| Formula | Theory | C-H distance in the transition state (breaking bond) [Å] | Magnitude of the transition state's imaginary frequency (rigid slab) [cm-1] | Net Bader charge on the adsorbate in the transition state [e] | Zero-point correction to the forward barrier [eV] |
|---|---|---|---|---|---|
| elementary step CH2CHC* + * → CHCHC* + H* on RuAl(100) with Al termination | rev-vdW-DF2 | 1.56 | 1189 | -2.46 | -0.16 |